First-principles data

Compound & Symmetry & System & Functional & Density of states within about 0.2 eV of the Fermi level [states/eV per atom] \\
\hline
Ba$_2$GaSe & #63 & +1.5% shear strain between [100] and [001] & DFT (LDA) & 0.646 \\